YSc2InN4 (I-4m2), -1% uniaxial strain along [110] / PBEsol (remark: doubtful) / average high-frequency dielectric constant 10.73 / orientationally averaged refractive index in the long-wavelength limit 3.275
ordered WSi1.5Ge0.5 (Amm2, No. 38), (001)-plane biaxial strain: +0.8% / PET-MAD-S 1.6 (machine-learned potential) / energy difference ΔE with respect to the unstrained lattice 2.279 meV per atom / mean biaxial stress (tension positive) 3.267 GPa
Sr2SnS4 (Ama2) / PBEsol / longest S–X distance (X = first-shell neighbor) 2.431 Å
ZrPbGeSiO8 (P2, No. 3) / PBE / E_form -1.98 eV per atom